Simulation summary

Crystal, Space group, Case, Functional, Remark, Result
Co, "P63/mmc, #194", "cleavage fracture on a (0001) plane decorated with Al_Co substitutional defects, 1 Al per 4 primitive in-plane unit cells (planar density 4.78 × 10¹⁴ cm⁻²), electrically neutral cell, fracture plane between layers initially 1.98 Å apart", DFT-PBEsol, -, traction at a rigid opening displacement of 2.2 Å 5.69 GPa
"dried amorphous SiO2 surface with strained, exposed Si and a free OH density of 1.4 nm⁻²", -, "C atom (in CH3O; bonded to 3 H and O) of reacted Hf(OMe)4 (split into C3H9HfO3 (on O and Si) and CH3O (on Si)), θ = 0.69 nm⁻²", HSE06 ΔSCF on r2SCAN+rVV10 geometries, "not checked against measurements; one small patch, and a learned potential made the glass; the surface is metastable, as it has a lower form; other products may be lower", C 1s binding energy shift relative to C bonded to 3 H and O in gas-phase Hf(OMe)4 -0.08 eV
first transition state in the aqueous cleavage of the Si-O bond of Si(CH3)2(CH2OC(O)(C(CH3)(=CH2)))-OCH2CH3 by OH⁻, -, "3 further explicit waters, etchant at 1 mol/L, associative path; at this point: Si-O forms and H transfer", B3LYP-D4/C-PCM, -, r(Si–O_leaving) 1.739 Å; imaginary-mode frequency νi (magnitude) 812 1/cm; length of the forming Si–O bond 2.328 Å; angle between the incoming and leaving groups at the reaction center 175 degrees
gas-phase reaction Mo(PF3)3 → Mo(PF3)2 + PF3, -, -, a collision-limit estimate on ωB97M-V//PBE0-D3(BJ), not checked against measurements; a ground state's spin is unsure, log10 of the upper-bound first-order rate constant (s⁻¹) in the high-pressure limit at 200 °C -6.0; log10 of the upper-bound first-order rate constant (s⁻¹) in the high-pressure limit at 300 °C -1.3; log10 of the upper-bound first-order rate constant (s⁻¹) in the high-pressure limit at 400 °C 2.0
Al6Re, "Cmcm, #63", Re_i, r2SCAN + defect scattering theory, "not checked against measurements; only the initial slope, as a whole at.% may add far less; a host atom left its site as it relaxed; may depend on the cell's size; another form has nearly the same energy", "Tr(Δρ0)/(3c) (c → 0) 119 μΩ cm per at.%; residual resistivity increase per at.% of defects along [100], dilute limit 167 μΩ cm per at.%; specific residual resistivity along the b axis (dilute limit) 100 μΩ cm per at.%; dilute-limit defect resistivity per at.% for current along c 90.2 μΩ cm per at.%"
gas-phase dissociative electron attachment e⁻ + tBuNHNH2 → NHtBu⁻ + NH2, -, parent molecule: tert-butylhydrazine, CCSD(T)//ωB97X-D3(BJ), not checked against measurements, thermochemical threshold Eth(0 K) 1.86 eV
AlH3Cl* → AlH2Cl* + H* on Al/Ni-terminated NiAl(110), -, -, harmonic transition-state theory on rev-vdW-DF2, this method missed its lab check on barriers, "log10 of the forward rate coefficient in s⁻¹ at 200 °C 12.8; log10 of the forward rate coefficient in s⁻¹ at 300 °C 12.8; log10 of the forward rate coefficient in s⁻¹ at 400 °C 12.9; log10 of the reverse rate coefficient in s⁻¹ per surface site at 300 °C, for unit coverages of the reacting species 11.8"
amorphous indium-gallium oxide (1:5 In:Ga), -, "O atom (of a hydroxyl; neighbours Ga at 1.87 Å (which has 5 O), In at 2.19 Å (5 O); H at 0.978 Å; 0.98 Å from the defect) at interstitial H (charge +1; as a hydroxyl; nearest metals Ga at 2.4 Å, Ga at 2.5 Å, In at 2.7 Å, Ga at 2.8 Å and Ga at 3.0 Å)", HSE06 on r2SCAN geometries, such values missed their lab check; a learned potential made the glass, ¹⁷O quadrupolar coupling constant C_Q 6.45 MHz; η (EFG) 0.72
gaseous Fe(CO)4(PMe3), -, -, PBE0-D3(BJ), -, "dipole moment of the molecule, μ 5.44 D; highest occupied molecular orbital (HOMO) energy -6.43 eV; theoretical HOMO-LUMO energy gap 5.93 eV; zero-point vibrational energy 394.7 kJ/mol; standard molar entropy S°_m(298 K) 521 J/(mol K); harmonic frequency of the strongest IR band 2044 1/cm"
Sn-doped monoclinic ZrO2 (P21/c) with 6.25% of cation sites doped and uncompensated O vacancies on 1.56% of O sites, -, "0 GPa, Zr30Sn2O63 quasirandom supercell, single configuration", DFT (LDA), not checked against measurements, total energy difference with respect to the polar Pca2_1 polymorph -27.6 meV per formula unit
gaseous MoCp2(OH)2, -, name: bis(cyclopentadienyl)dihydroxomolybdenum, ωB97M-V//ωB97X-D3(BJ), a ground state's spin is unsure, Mo(4d) character of the attached electron's orbital in the anion's rearranged structure 64 %; C(2p) character of the attached electron's orbital in the anion's rearranged structure 18 %; O(2p) character of the attached electron's orbital in the anion's rearranged structure 15 %; RMS orbital radius r_rms of the additional electron in the rearranged negative ion 1.8 Å
Co at the Σ27(115)[1-10] STGB in fcc Cu, -, "solute on the Cu site 3.1 Å away from the interface plane, boundary area of 1.00 nm² per solute atom", DFT (r2SCAN), this method missed its lab check, impurity segregation energy with respect to the substitutional position in bulk Cu (negative = attractive) 0.07 eV
Au2TiAl, "Fm-3m, #225", r2SCAN-optimized geometry, DFT (r2SCAN), the lattice has imaginary phonons at 295 K in one or more functionals, ρλ at constant λ 13.4 ×10⁻¹⁶ Ω m²
[MoO2(C6H4O2)(OH)(H2O)]⁻(aq), -, "distorted octahedral, singlet, ligand bound by 2 phenolic O; ligand, in any protonation state: catecholate", B3LYP-D4/C-PCM with no outer waters, -, bond length r(O-H) at the H bearing the most positive charge 0.970 Å; ZPE 341.0 kJ/mol; co-ordination number of the molybdenum centre 6
bond scission in a free SiF(NH2)3 molecule to form SiF(NH2)2 and NH2, -, -, ωB97M-V//ωB97X-D3(BJ), not checked against measurements, "bond strength (BDE, 0 K) 4.97 eV"
"near-interface V_O, a-Al2O3 on bixbyite In2O3(001)", -, "site in the amorphous Al2O3 film, 5.2 Å off interface 1, CN = 3 (Al)", hybrid DFT (HSE06), one site in one model; one charge is only metastable; the defect moves or rebonds away from this site; not converged with the cell's size; this method missed its lab check, thermodynamic charge transition level ε(+1/0) above the valence-band maximum of bixbyite In2O3 4.15 eV; transition level below conduction band of bixbyite In2O3 (+1/0) -1.55 eV; thermodynamic transition level ε(+1/0) relative to the valence band maximum of amorphous Al2O3 4.11 eV; (+1/0) charge transition level below the CBM of amorphous Al2O3 1.33 eV
gas-phase oxidative addition Ru(tmm)(CO)2 + SiH2Cl2 → Ru(SiH2Cl)(tmm)Cl(CO)2, -, tmm: trimethylenemethane, ωB97X-D3(BJ), -, entropy of reaction at 298 K and 1 bar -184.2 J/(mol K); ΔZPE_rxn 7.0 kJ/mol
bare (111) face of Pt, -, "one impact of a neutral 14.3 eV Xe atom, angle to normal: 45°, impact parameters: 1.59 Å and 1.69 Å (two top-layer Pt atoms), slab temperature: 0 K, time: at max. force on projectile", r2SCAN molecular dynamics, "one trajectory, not a mean", "force on the bombarding species 15.7 eV/Å; projectile–nearest Pt distance 2.09 Å; depth of the projectile relative to the highest host atom (positive below, negative above) -1.71 Å; kinetic energy of the projectile 8.94 eV"
isolated system of one neutral silicon atom and one neutral antimony atom, -, "lowest electronic state found, classical scattering, repulsive part of the potential, vs. center-of-mass energy", scalar-relativistic ωB97M-V, not checked against measurements, momentum-transport cross section for collisions at 100 eV 4.02 Å²; momentum-transport cross section for collisions at 300 eV 2.40 Å²; momentum-transport cross section for collisions at 1000 eV 1.25 Å²
"incorporated water (one molecule, as H2O or two hydroxyls) in amorphous In-Ga-Zn-O with [In]:[Ga]:[Zn] = 3:2:1", -, "charge 0, as two hydroxyls, with O bonded to In at 2.19 Å, In at 2.27 Å, In at 2.38 Å, and O bonded to Ga at 1.96 Å, Ga at 2.02 Å", DFT (r2SCAN), a learned potential made the glass, "highest local vibrational mode frequency of the defect (harmonic, frozen host) 3085 1/cm; mean Bader charge on those oxygen atoms -1.32 e"
the gas-phase reaction Sn(OiPr)2 → Sn(OH)(OiPr) + propene, -, -, PBE0-D3(BJ), not checked against measurements, one-step activation enthalpy at 298 K 247.9 kJ/mol; one-step activation entropy at 298 K and 1 bar 14 J/(mol K)
"thermal ALD of Mo on Mo(110) from MoF6, then Si2H6", -, "doses: 10 Pa for 2 s then 100 Pa for 10 s, with 5 s purges", a mean-field microkinetic model on r2SCAN+rVV10//rev-vdW-DF2 (worse than guessing on published processes), this model missed its lab check; some by-products' volatility is assumed, "highest temperature of the ALD window, scanned from 50 to 400 °C 400 °C"
reaction Ru(EtCp)2(g) + 1/3 CH3CH(CH3)OH(g) → Ru(s) + 1/3 CH3C(CH3)O(g) + 14/3 CH3CCH(g), -, -, ωB97M(2) with measured sublimation enthalpies, the same calculation in ωB97M-V missed its lab check, heat of reaction at 298 K (ΔH) 8.67 eV
N on O's site in amorphous In-Ga-Zn oxide (In:Ga:Zn = 4:1:1), -, "at an O site originally bonded to In at 2.12 Å, In at 2.15 Å, In at 2.17 Å, In at 2.20 Å", DFT (r2SCAN), "a learned potential made the glass; not checked against measurements, and a related check on crystals missed; a single hole may be bound too weakly; one site in one model", (+1/0) CTL below the CBM 0.25 eV; (0/−1) CTL below the CBM 0.50 eV; (+1/0) CTL above the VBM 0.82 eV; (0/−1) CTL above the VBM 0.57 eV
the gas-phase reaction ZrCp2(NMe2)2 → ZrCp2H(NMe2) + MeN=CH2, -, -, transition-state theory on ωB97M(2)//PBE0-D3(BJ), not checked against measurements, log10 of the high-pressure-limit rate constant in s⁻¹ at 200 °C -9.7; log10 of the high-pressure-limit rate constant in s⁻¹ at 300 °C -5.7; log10 of the high-pressure-limit rate constant in s⁻¹ at 400 °C -2.9
hydrogenated amorphous SiCN with 21 atomic percent hydrogen (simulated as Si46N32C26H28), -, "reaction Si-C + HF → Si-F + H-C of one molecule with one Si-C bond, scissile bond of 1.91 Å chosen to give a low-energy product, attacked Si center bearing 2 N and 2 C, departing C bearing 1 H and 3 Si, angled 84°, 114° and 122° from that bond", rev-vdW-DF2 on r2SCAN+rVV10 geometries, "barely checked against measurements; the glass is a bond-switching model; this glass's gap and easiest reactions may be those of defects; probably about 0.2 eV too low, to judge by coupled cluster on molecules", saddle-point energy (isolated molecule + pristine glass taken as zero) 0.75 eV; activation energy relative to the molecule's lowest-energy state next to the bond 1.37 eV
reaction HCl* → Cl* + H* on Si-terminated CoSi2(111) precovered with 10.8 O per nm², -, simulation cell of 1.12 nm² in the surface plane, r2SCAN+rVV10//rev-vdW-DF2, "the same calculation in rev-vdW-DF2 missed its lab check on clean surfaces' barriers; the layer has a lower arrangement that the search missed; the surface itself rearranges; the layer rearranges into a lower form than its reference; may include a further rebuilding of the surface; only an estimate, as no saddle converged; a reactant or product has no intact minimum", "transition-state level on the energy profile, with the gas-phase reactant as zero -0.25 eV; coverage-induced shift of the transition-state energy from its clean-surface value, both relative to the gas phase -0.25 eV"
wurtzite Al0.67Sc0.33N with Gd on 12.5% of the cation sites, -, "stress-free, one quasi-random Al26Sc16Gd6N48 cell", DFT (LDA), -, c-axis longitudinal acoustic velocity with piezoelectric stiffening 7.38 km s⁻¹
5-layer stack of WSe2 in AbA CaC AbA BaB AbA stacking, -, "site order: bottom to top, uppercase = anion", DFT (LDA), not checked against measurements, valence band maximum with respect to the top-surface vacuum level -5.081 eV; conduction band edge with respect to the vacuum level above the slab -4.124 eV
TiTaN2, I41/amd, "Co on N's site, an ordered alloy", RPBE on r2SCAN geometries, not checked against measurements, dissolution energy of Co with bulk Co and N2 as reference states 3.95 eV
pseudomorphic V on the bare W-face of WC(0001), -, -, r2SCAN+rVV10, -, lower principal epitaxial strain with respect to its own bcc (110) (positive = tensile) -2.3 %; major principal misfit strain vs its own bcc (110) (positive = tensile) 19.7 %; εxx = εyy relative to fcc (111) at equal atomic volume (positive = tension) 9.7 %
interstitial O2 in amorphous InGaZnO_x (In:Ga:Zn = 1:3:2), -, "site bordering a void, geometry at charge 0: spin-triplet O2, both O atoms without metal bonds", DD-PBE0, "a learned potential made the glass; not checked against measurements, and a related check on crystals missed; one site in one model", (0/−2) CTL below the CBM 1.26 eV; (0/−1) CTL below the CBM 1.75 eV; (−1/−2) CTL below the CBM 0.77 eV